First-principles data

According to r2SCAN+rVV10, Ba₃Bi₄ (#43) has an E_form of -0.97 eV atom⁻¹. According to DFT (r2SCAN), LaGaSi (P63/mmc) has an E_form of -0.80 eV atom⁻¹. At the r2SCAN+rVV10 level, C₂₆H₃₂Cl₄N₄O₂Pt (#2) shows an E_form of -0.15 eV atom⁻¹. According to DFT (r2SCAN), Nb2Co5Ir (Amm2) has an E_form of -0.14 eV atom⁻¹.